DFT results

We ran LAK on r²SCAN geometries on an In atom (neighbours O at 2.09, 2.12, 2.14 and 2.20 Å; nearest metal Zn at 3.14 Å; 1.98 Å from the defect) at an O vacancy holding one H (charge 0; as H on metal; the missing O was bonded to 2 In and 1 Zn; nearest metals In at 2.0 Å, In at 2.0 Å, Zn at 2.2 Å, Ga at 2.9 Å and Ga at 3.0 Å) in InGaZnO₄ with an amorphous structure (remark: a learned potential made the glass; it may ionize in a larger cell; this form is never the stable one in HSE06) and found that its net s spin on the atom (in its PAW sphere) is 0.046 electrons, its net p spin on the atom (in its PAW sphere) is 0.035 electrons and its net d spin on the atom (in its PAW sphere) is 0.011 electrons. When an In atom (neighbours O at 2.05, 2.06, 2.12, 2.22 and 2.22 Å; nearest metal Zn at 3.11 Å; 2.44 Å from the defect) at an O vacancy with one H 2.8 Å away (charge 0; as H on metal; the missing O was bonded to 2 In and 1 Ga; the metals nearest to the vacant site are Ga at 1.8 Å, Ga at 2.3 Å, In at 2.4 Å, Zn at 2.5 Å and In at 2.9 Å) in amorphous phase of In-Ga-Zn-O with 4:2:3 cation stoichiometry is calculated with r²SCAN (remark: a learned potential made the glass; it may ionize in a larger cell; this form is never the stable one in HSE06), the net s spin on the atom (in its PAW sphere) is -0.001 electrons, the net p spin on the atom (in its PAW sphere) is -0.001 electrons and the net d spin on the atom (in its PAW sphere) is 0.001 electrons. When an O atom (neighbours Ga at 1.86 Å (which has 4 O), Ga at 1.87 Å (3 O), Zn at 2.00 Å (4 O); 3.33 Å from the defect) at an O vacancy holding one H (charge 0; as H on metal; the missing O was bonded to 1 Ga and 2 Zn; nearest metals Zn at 1.7 Å, Ga at 1.8 Å, Zn at 2.1 Å, Zn at 3.1 Å and Zn at 3.2 Å) in amorphous phase of In-Ga-Zn-O with 1:1:4 cation stoichiometry is calculated with LAK on r²SCAN geometries (remark: a learned potential made the glass; it may ionize in a larger cell; this form is never the stable one in HSE06), the net s spin on the atom (in its PAW sphere) is 0.007 electrons and the net p spin on the atom (in its PAW sphere) is 0.064 electrons. When an O atom (neighbours Zn at 1.90 Å (which has 2 O), Ga at 1.97 Å (5 O), Zn at 2.07 Å (3 O), Zn at 2.16 Å (5 O); 2.45 Å from the defect) at an O vacancy with one H 3.4 Å away (charge 0; as H on metal; the missing O was bonded to 1 Ga and 3 Zn; the metals nearest to the vacant site are Zn at 1.8 Å, Ga at 1.8 Å, Zn at 2.9 Å, Zn at 3.4 Å and Zn at 3.4 Å) in amorphous In-Ga-Zn oxide (In:Ga:Zn = 1:1:2) is calculated with LAK on r²SCAN geometries (remark: a learned potential made the glass; this form is never the stable one in HSE06), the net s spin on the atom (in its PAW sphere) is 0.004 electrons and the net p spin on the atom (in its PAW sphere) is 0.052 electrons. We ran HSE06 on r²SCAN geometries on an O atom (neighbours Zn at 2.07 Å (which has 4 O), In at 2.10 Å (3 O), In at 2.13 Å (5 O), In at 2.27 Å (6 O); 4.04 Å from the defect) at an O vacancy holding one H (charge 0; as H on metal; the missing O was bonded to 3 In; nearest metals In at 2.1 Å, In at 2.2 Å, In at 2.8 Å, In at 2.9 Å and In at 3.5 Å) in amorphous In-Zn oxide (In:Zn = 2:1) (remark: a learned potential made the glass; the structure isn't a minimum in HSE06; this form is never the stable one in HSE06) and found that its net s spin on the atom (in its PAW sphere) is 0.008 electrons and its net p spin on the atom (in its PAW sphere) is 0.095 electrons. When an O atom (neighbours Ga at 1.93 Å (which has 5 O), In at 2.11 Å (5 O), Ga at 2.15 Å (5 O); 2.47 Å from the defect) at an O vacancy with one H 4.2 Å away (charge 0; as H on metal; the missing O was bonded to 2 In and 1 Ga; the metals nearest to the vacant site are Ga at 1.9 Å, Zn at 1.9 Å, Zn at 2.3 Å, In at 3.1 Å and Ga at 3.8 Å) in amorphous phase of In-Ga-Zn-O with 1:3:2 cation stoichiometry is calculated with LAK on r²SCAN geometries (remark: a learned potential made the glass; this form is never the stable one in HSE06), the net s spin on the atom (in its PAW sphere) is 0.003 electrons and the net p spin on the atom (in its PAW sphere) is 0.029 electrons. We ran LAK on r²SCAN geometries on an In atom (neighbours O at 2.11, 2.11, 2.11, 2.16 and 2.17 Å; nearest metal In at 3.06 Å; 4.85 Å from the defect) at an O vacancy with one H 2.0 Å away (charge 0; as H on metal; the missing O was bonded to 2 In and 2 Zn; the metals nearest to the vacant site are In at 2.1 Å, In at 2.2 Å, Zn at 2.2 Å, Zn at 2.4 Å and Zn at 3.4 Å) in amorphous In-Ga-Zn oxide (In:Ga:Zn = 2:1:1) (remark: a learned potential made the glass; it may ionize in a larger cell; this form is never the stable one in HSE06) and found that its net s spin on the atom (in its PAW sphere) is 0.003 electrons, its net p spin on the atom (in its PAW sphere) is 0.001 electrons and its net d spin on the atom (in its PAW sphere) is 0.000 electrons. We ran LAK on r²SCAN geometries on an O atom (neighbours Zn at 1.97 Å (which has 5 O), Zn at 1.99 Å (5 O), Zn at 2.01 Å (5 O), In at 2.17 Å (5 O); 2.9 Å from the defect) at an O vacancy holding one H (charge 0; as H on metal; the missing O was bonded to 1 In, 1 Ga and 2 Zn; nearest metals Ga at 1.6 Å, In at 2.0 Å, Zn at 2.6 Å, Zn at 2.7 Å and Zn at 2.7 Å) in amorphous phase of In-Ga-Zn-O with 5:1:6 cation stoichiometry (remark: a learned potential made the glass; it may ionize in a larger cell; this form is never the stable one in HSE06) and found that its net s spin on the atom (in its PAW sphere) is 0.005 electrons and its net p spin on the atom (in its PAW sphere) is 0.057 electrons. We ran r²SCAN on an H atom (neighbours Ga at 1.56 Å (which has 3 O); nearest O at 2.41 and 2.62 Å) at an O vacancy holding one H (charge 0; as H on metal; the missing O was bonded to 3 Ga; nearest metals Ga at 1.8 Å, Ga at 2.3 Å, Ga at 2.8 Å, Ga at 3.1 Å and Ga at 3.6 Å) in Ga₂O₃ with an amorphous structure (remark: a learned potential made the glass; this form is never the stable one in HSE06) and found that its net s spin on the atom (in its PAW sphere) is 0.001 electrons. We ran HSE06 on r²SCAN geometries on a Zn atom (neighbours O at 1.93, 1.98, 2.05 and 2.12 Å; nearest metal Zn at 2.60 Å; 4.77 Å from the defect) at an O vacancy holding one H (charge 0; as H on metal; the missing O was bonded to 1 Ga and 2 Zn; nearest metals Ga at 1.7 Å, Zn at 2.0 Å, Zn at 2.1 Å, Ga at 2.9 Å and Zn at 3.3 Å) in amorphous GaZnO_x (Ga/Zn = 1/1) (remark: a learned potential made the glass; it may ionize in a larger cell; this form is never the stable one in HSE06) and found that its net s spin on the atom (in its PAW sphere) is 0.004 electrons, its net p spin on the atom (in its PAW sphere) is 0.002 electrons and its net d spin on the atom (in its PAW sphere) is 0.000 electrons. We ran r²SCAN on an H atom (neighbours In at 1.80 Å (which has 4 O), In at 2.33 Å (5 O); nearest O at 2.49 and 2.53 Å) at an O vacancy holding one H (charge 0; as H on metal; the missing O was bonded to 1 In and 2 Ga; nearest metals Ga at 1.7 Å, In at 1.9 Å, Ga at 2.3 Å, Ga at 3.3 Å and In at 3.4 Å) in amorphous InGaO_x (In/Ga = 1/5) (remark: a learned potential made the glass; this form is never the stable one in HSE06) and found that its net s spin on the atom (in its PAW sphere) is 0.072 electrons. We ran HSE06 on r²SCAN geometries on an In atom (neighbours O at 2.13, 2.16, 2.21, 2.22, 2.25 and 2.29 Å; nearest metal Zn at 3.09 Å; 4.9 Å from the defect) at an O vacancy with one H 2.3 Å away (charge 0; as H on metal; the missing O was bonded to 3 In; the metals nearest to the vacant site are In at 1.9 Å, In at 2.1 Å, In at 2.2 Å, In at 2.9 Å and In at 3.3 Å) in amorphous InZnO_x (In/Zn = 5/1) (remark: a learned potential made the glass; it may ionize in a larger cell; this form is never the stable one in HSE06) and found that its net s spin on the atom (in its PAW sphere) is 0.003 electrons, its net p spin on the atom (in its PAW sphere) is 0.002 electrons and its net d spin on the atom (in its PAW sphere) is 0.001 electrons. When a Ga atom (neighbours O at 1.82, 1.86 and 2.00 Å; nearest metal Zn at 2.55 Å; 1.9 Å from the defect) with the most spin in its sphere at an O vacancy holding one H (charge 0; as H on metal; the missing O was bonded to 1 In, 1 Ga and 2 Zn; nearest metals Zn at 1.9 Å, Ga at 1.9 Å, Zn at 2.4 Å, In at 2.4 Å and Ga at 2.6 Å) in amorphous phase of In-Ga-Zn-O with 3:2:1 cation stoichiometry is calculated with r²SCAN (remark: a learned potential made the glass; this form is never the stable one in HSE06), the net s spin on the atom (in its PAW sphere) is 0.097 electrons, the net p spin on the atom (in its PAW sphere) is 0.119 electrons and the net d spin on the atom (in its PAW sphere) is 0.009 electrons. We ran r²SCAN on a Zn atom (neighbours O at 1.87, 1.95, 1.98 and 1.99 Å; nearest metal Zn at 2.59 Å; 2.16 Å from the defect) at an O vacancy with one H 3.8 Å away (charge 0; as H on metal; the missing O was bonded to 2 In and 1 Zn; the metals nearest to the vacant site are Zn at 1.6 Å, Ga at 1.8 Å, Zn at 2.2 Å, Zn at 3.1 Å and In at 3.1 Å) in amorphous phase of In-Ga-Zn-O with 2:1:2 cation stoichiometry (remark: a learned potential made the glass; this form is never the stable one in HSE06) and found that its net s spin on the atom (in its PAW sphere) is -0.003 electrons, its net p spin on the atom (in its PAW sphere) is -0.003 electrons and its net d spin on the atom (in its PAW sphere) is 0.003 electrons. When an O atom (neighbours Ga at 1.86 Å (which has 4 O), Ga at 1.91 Å (3 O), In at 2.07 Å (5 O); 2.64 Å from the defect) at an O vacancy with one H 2.4 Å away (charge 0; as H on metal; the missing O was bonded to 3 In and 1 Ga; the metals nearest to the vacant site are Ga at 1.6 Å, In at 2.3 Å, In at 2.5 Å, In at 3.6 Å and Ga at 3.8 Å) in amorphous phase of In-Ga-Zn-O with 3:1:1 cation stoichiometry is calculated with HSE06 on r²SCAN geometries (remark: a learned potential made the glass; it may ionize in a larger cell; this form is never the stable one in HSE06), the net s spin on the atom (in its PAW sphere) is 0.015 electrons and the net p spin on the atom (in its PAW sphere) is 0.046 electrons.